DFT results

Q: What does r2SCAN+rVV10 give for the (010) surface of BaGa2Se4 (Cccm) (ending in half a plane of Ba over Se)?
A: The half the trace of the surface stress tensor (tensile positive) is -0.1 N/m.

Task: estimate the r2SCAN+rVV10 result for the (10-11) surface of TlBiTe2 (R-3m) (ending in half a plane of Bi over Te).
Answer: half the trace of the surface stress tensor (tensile positive) 0.1 N/m

Task: estimate the r2SCAN result for the (101) face of In2IrO6 (indium iridium oxide) (P4_2/mnm, #136) (terminated by InO over O).
Answer: half the trace of the surface stress tensor (tensile positive) 0.0 N/m

Q: What does r2SCAN give for zirconium diphosphide(210) surface (Pnma, #62) (terminated by Zr over 2 P)?
A: The half the trace of the surface stress tensor (tensile positive) is 0.9 N/m.

Q: What does r2SCAN give for the (100) face of ScZr5N4 (scandium zirconium nitride) (C2/m, #12) (terminated by Zr2N over ScZrN2)?
A: The half the trace of the surface stress tensor (tensile positive) is 3.2 N/m.

Task: estimate the r2SCAN result for the (010) surface of Ca2Pd2Ge (Fdd2) (ending in half a plane of Ge over Ca).
Answer: half the trace of the surface stress tensor (tensile positive) 1.1 N/m

Task: estimate the r2SCAN result for the (001) face of CaYCu4Si4 (calcium yttrium copper silicide) (P4/mmm, #123) (terminated by a half-occupied layer of Ca over Si).
Answer: half the trace of the surface stress tensor (tensile positive) 0.1 N/m

Q: What does r2SCAN+U give for the (110) surface of K2Fe(SO4)F3 (Pbcn) (ending in half a plane of O over K)?
A: The half the trace of the surface stress tensor (tensile positive) is 0.1 N/m.